| formula | space group | system | theory | remark | result |
|---|---|---|---|---|---|
| bare (111) facet of bixbyite-structured In2O3 | - | reaction InCl3(CO)* + CO(g) → InCl3(CO)2* at a top In atom (originally bonded to 5 O), cell area 1.78 nm² | HSE06-D3(BJ)//r2SCAN+rVV10 | not checked against measurements; a state may be metastable | reaction energy of the ligand's uptake -0.36 eV |
| bare, unpassivated (0001) surface of the α polymorph of Al2O3 | - | S atom (bonded to O and Al of the surface) of adsorbed atomic S, adsorbate coverage of 0.73 per nm² | PBEsol ΔSCF on r2SCAN+rVV10 geometries | not checked against measurements; less sure, as electrons probably drifted into a level that the hole pulls down | shift in S 2p3/2 core ionisation energy relative to sulfur attached to 2 H in H2S gas -2.49 eV |
| Sb atom dissolved interstitially in amorphous Ti37Al27C36 | - | relaxed from the largest voids, site-averaged | r2SCAN meta-GGA | a learned potential made the glass | local moment on the Sb atom at the top of the lowest migration barrier 0 Bohr magnetons; nearest-neighbor distance of Sb at the saddle point of the lowest-barrier hop 2.56 Å |
| hydroxylated hexagonal La2O3(0001), with 10.0 OH per nm² | - | Cl atom (in Cl2HSi; bonded to Si; accepting an H bond from O; one of 2 alike) of reacted SiHCl3 (split into Cl2HSi (on O) and Cl (on La)), coverage 0.83 per nm² | r2SCAN on r2SCAN+rVV10 geometries | one of several forms of this termination; the surface is metastable, as it has a lower form; other products may be lower; a little less sure, as it converged slowly | Bader atomic charge q(Cl) in the core-hole final state, hole charge counted 0.01 e; adsorbate's uptake of Bader electrons in response to core ionisation (overstates the charge transfer) 0.17 |
| amorphous oxide of In and Ga in the atomic ratio 3:1 | - | O atom (bonded to 4 In; 3.57 Å from the defect) at interstitial H (charge -1; as a hydroxyl; nearest metals In at 2.4 Å, In at 2.6 Å, In at 2.8 Å, In at 2.8 Å and In at 3.5 Å) | r2SCAN meta-GGA | such values missed their lab check; a learned potential made the glass; it may ionize in a larger cell; metals trap two of the electrons, and in HSE06 such forms are almost never as stable as charge +1; includes a lasting rearrangement of the glass | NQCC C_Q for ¹⁷O -2.02 MHz; EFG asymmetry parameter η 0.38 |
| α-quartz germanium dioxide | - | Al_Ge-Al_Ge pair, charge -1, spin 1/2, about C1 symmetry, nucleus: Ge with 4 O at 1.71 to 1.76 Å, 3.97 Å from the atom with the most spin | PBEsol on HSE06 geometries | - | e²qQ/h of ⁷³Ge 22.6 MHz; spin density integrated over the atom's Voronoi cell 0.000 electrons |
| SiO2 on Si(001), 1.5% biaxial tensile strain | - | Si atom (bonded to 3 Si at 2.36 to 2.40 Å; 2.1 Å from the defect's centre; 3.4 Å into the Si from the interface) at a Si vacancy (charge 0; 2.1 Å into the Si from the interface) in a stack | HSE06 hybrid DFT | one small model of the interface; atoms move off their sites | IAO partial charge on Si in the ground state -0.11 e |
| 3C-silicon carbide | F-43m | Al_Si-V_C pair, 3C polytype, charge 0, spin 1/2, about Cs symmetry, nucleus: Si with 4 C at 1.87 to 1.89 Å, 3.02 Å from the atom with the most spin, mean of 2 alike | HSE06 hybrid DFT | the isotropic part lacks core polarization | weakest principal silicon-29 hyperfine coupling -21.2 MHz; median-magnitude eigenvalue of A(²⁹Si) -21.9 MHz; largest-magnitude principal value of the ²⁹Si hyperfine tensor -28.4 MHz |
| amorphous In-Ga-Zn oxide (In:Ga:Zn = 1:2:1) | - | Ga atom (bonded to 4 O at 1.82 to 1.92 Å) (the lower in coupling of 2 such), defect-free, quenched sample 6 | r2SCAN meta-GGA | such values missed their lab check; a learned potential made the glass; the sign means little, as η is near 1 | C_Q(⁷¹Ga) 11.5 MHz; EFG asymmetry parameter η 0.98 |
| InAl3P4 | P-43m | Ni on Al's site, an ordered alloy | r2SCAN meta-GGA | - | dNN(Ni–P) at q = -2 2.26 Å; off-centre displacement of the Ni atom at charge -2 0.01 Å |
| the reaction AlH2* + CuI* → AlH2I* + Cu* on Al/Cu-terminated θ-CuAl2(101) | - | - | harmonic transition-state theory on RPBE//rev-vdW-DF2 | - | log10 of the forward reaction rate per site in s⁻¹ at unit coverages and 200 °C 10.0; log10 of the forward reaction rate per site in s⁻¹ at unit coverages and 300 °C 10.4; log10 of the forward reaction rate per site in s⁻¹ at unit coverages and 400 °C 10.6; log10 of the backward rate constant in site⁻¹ s⁻¹ at 300 °C and unit coverages 10.1 |
| N_O defect in a-Ga-Zn-O (Ga/Zn = 2/1) | - | EF at the conduction band edge, referenced to half the total energies of N2 and O2 | HISS | a learned potential made the glass; not checked against measurements, and a related check on crystals missed | standard deviation of the formation energy over sites, charge state +1 0.37 eV; standard deviation of the formation energy over sites, charge state -1 0.38 eV |
| molybdenum disilicide | I4/mmm | 0.2 at.% Si-rich | RPBE + dilute-defect thermodynamics | the same calculation in r2SCAN missed its lab check on diffusion in compounds; a lower path may exist; may not be converged with the cell's size | effective activation energy for Mo-vacancy-mediated diffusion in the basal plane at 300 °C (formation + migration) 5.30 eV; total effective activation energy Q for diffusion perpendicular to the c axis by the Si antisite/vacancy defect pair at 300 °C, sum of formation and migration terms 4.12 eV; Q_eff for basal-plane diffusion via divacancies at 300 °C, E_f + Em 6.23 eV; effective activation energy for Mo interstitial-mediated diffusion in the basal plane at 300 °C (formation + migration) 11.49 eV |
| isolated Co adatom at the B-type step (triangular microfacet) on Ir(111) | - | - | RPBE | - | relative energy of the lower-edge step site (terrace = 0) -0.601 eV |
| cubic Sc2O3 | Ia-3 | Cu migration by the interstitial mechanism, path: the lowest for long-range travel, charge +2 | DFT (PBEsol) | a rival form or path lies close; the supercell may bias an open shell's anisotropy; not checked against measurements | strain derivative of the migration barrier for biaxial strain in the (001) plane (tensile positive), minimum over orientations -78 meV/%; rate of change of the diffusion barrier with equibiaxial tensile strain in the (001) plane, highest value over orientations 33 meV/%; (∂Em/∂ε)_min over orientations, uniaxial stress along [110], tension positive -73 meV/%; maximum strain derivative of the migration barrier over orientations, uniaxial stress along [110] (tensile strain positive) 52 meV/% |
| Hf0.5Zr0.5O2 in the tetragonal P42/nmc structure with Tm replacing 12.5% of the cations, charge-balanced by vacancies on 3.12% of the O sites | - | cell and ions relaxed to zero stress, single Hf14Zr14Tm4O62 SQS cell | HSE06 hybrid DFT | not checked against measurements; the tetragonal cell is distorted, and is tetragonal only on average | direction-averaged optical permittivity 4.48 |
| aqueous cleavage of the Si-O bond of Si(C(CH3)3)(CH3)2-OSiH3 (a cluster model of a silylated oxide or low-k film) by H3PO4 | - | extra explicit H2O: 3, etchant: 1 mol/L, pathway: direct, no adduct | B3LYP-D4/C-PCM | this method missed its lab check | ΔG(lower → upper point) at T = 25 °C using the barrier-determining pair from ωB97M-V 136.0 kJ/mol |
| Ru(0001), with a quarter layer of O in hcp hollows (2×2) | - | band of the symmetric C-H stretch of CH3 bonded to N (6 modes per cell) at the reacting site after the step Hf(NMe2)4 → Hf(NMe2)3* + NMe2*, 1.0 nm² cell | r2SCAN+rVV10 | not checked against measurements; the product may have lower forms | infrared intensity per cell for polarization perpendicular to the surface 120 km/mol |
| wurtzite-structure GaN containing 12.5 at.% lithium and 12.5 at.% tantalum relative to total cations | - | zero stress, single Ga36Li6Ta6N48 SQS, lowest-energy unconstrained switching path found, 48 f.u. reversed | r2SCAN meta-GGA | not checked against measurements | transition-state energy for polarization switching, relative to the initial polar state 59.9 meV per formula unit |
| Ti | P63/mmc | Sc on Ti's site | PBEsol on r2SCAN geometries | not checked against measurements | E_sol(Sc) vs. bulk Sc 0.25 eV |
| rhombohedral lanthanum aluminate | R-3c | N_O-H_i pair, charge 0, atom: N with 1 H at 1.01 Å, 2 Al at 1.96 Å and 4 La at 2.49 to 3.00 Å, part of the defect | r2SCAN meta-GGA | - | ground-state q_Bader(N) -1.78 e |
| RuCp2 adsorbed on Si(111), with one OH on each top Si atom | - | molecular adsorbate, areal density 0.87 nm⁻² | r2SCAN+rVV10 | an idealized termination | energy cost of deforming the surface to its adsorbed geometry 0.23 eV; adsorbate preparation energy 0.02 eV; E_int between the deformed adsorbate and surface -0.86 eV; nonlocal correlation contribution to the adsorption energy (dispersion) -0.42 eV |
| Si–N bond cleavage by aqueous HF2⁻ in the silicon nitride cluster model Si(NH2)2(OH)-NHSiH3 | - | 6 additional explicit H₂O, etchant at 1 mol L⁻¹, associative reaction path | ωB97M-V/SMD//B3LYP-D4 | this method missed its lab check | relative free energy of the product complex (PC) at 25 °C, with the sum of the isolated reactants set to zero -63.6 kJ/mol |
| β-Si3N4(0001) slab terminated by 6.0 NH2 and 6.0 NH per square nanometer of surface | - | Si atom (in a molecule with no bond to the surface; bonded to H and 3 N) of intact adsorbed SiH(NMe2)3, adsorbate coverage of 0.67 per nm² | r2SCAN ΔSCF on r2SCAN+rVV10 geometries | not checked against measurements | Si 2p3/2 core-level shift with respect to Si with H and 3 N neighbors in free SiH(NMe2)3 -0.43 eV; initial-state part of the Si 2p3/2 shift (relative to Si bonded to H and 3 N in gaseous SiH(NMe2)3) 0.32 eV; final-state (screening) part of the Si 2p3/2 shift (relative to Si bonded to H and 3 N in gaseous SiH(NMe2)3) -0.75 eV |